We ran r2SCAN on the neutral boron interstitial in Pd5HgAs (P4/mmm, #123) (periodic cell with 28 atoms) and found that its electronic density of states near the Fermi level (within about 0.4 eV) is 0.264 states/eV per atom. We ran N12 on a neutral hafnium vacancy defect (site 3 of 3) in Hf5In3 (Cmmm, #65) (periodic cell with 32 atoms) and found that its electronic density of states near the Fermi level (within about 0.4 eV) is 0.885 states/eV per atom. We ran r2SCAN on a neutral zirconium vacancy defect (site 2 of 3) in Hf3Zr3Ti2N8 (Cm, #8) (periodic cell with 48 atoms) and found that its electronic density of states near the Fermi level (within about 0.4 eV) is 0.316 states/eV per atom. When a tin-for-antimony substitution in Zr5Al2Sb (Fmmm, #69) (substitution level 1/4) is calculated with HSE06, the electronic density of states near the Fermi level (within about 0.4 eV) is 0.802 states/eV per atom. When a nitrogen-for-oxygen substitution (site 2 of 6) in MoW2O8 (Amm2, #38) (N doping level: 12.5%) is calculated with LDA, the electronic density of states near the Fermi level (within about 0.4 eV) is 0.127 states/eV per atom. We ran r2SCAN on SrAuZn (Pnma, #62) and found that its electronic density of states near the Fermi level (within about 0.4 eV) is 0.551 states/eV per atom. We ran PBEsol on a nickel-for-cobalt substitution (12-fold site) in CrCo5As (P4/mmm, #123) (substitution level 1/20) and found that its electronic density of states near the Fermi level (within about 0.4 eV) is 1.032 states/eV per atom, its degree of spin polarisation around E_F is -18.13 %, its net spin magnetisation per cell is 3.859 Bohr magnetons and its largest local spin magnetic moment μ_spin is 0.728 Bohr magnetons. We ran optPBE-vdW on Zr2TiCo6P6 (Fmmm, #69) and found that its electronic density of states near the Fermi level (within about 0.4 eV) is 0.610 states/eV per atom, its degree of spin polarisation around E_F is -3.30 % and its largest local spin magnetic moment μ_spin is 0.494 Bohr magnetons. We ran r2SCAN on an arsenic-for-phosphorus substitution in LaIrCoP2 (I-4m2, #119) (As doping level: 25%) and found that its electronic density of states near the Fermi level (within about 0.4 eV) is 0.604 states/eV per atom. We ran PBEsol on a neutral lanthanum vacancy defect (14-fold site) in La5Ag2Sn (I4/mcm, #140) (periodic cell with 32 atoms) and found that its electronic density of states near the Fermi level (within about 0.4 eV) is 1.311 states/eV per atom. We ran r2SCAN on a selenium-for-sulfur substitution (site 2 of 2) in La8As3PS4 (R-3m, #166) (substitution level 1/8) and found that its electronic density of states near the Fermi level (within about 0.4 eV) is 0.386 states/eV per atom. We ran optB88-vdW on a titanium-for-tungsten substitution in Ta2WN3 (P3, #143) (substitution level 1/6) and found that its electronic density of states near the Fermi level (within about 0.4 eV) is 0.337 states/eV per atom.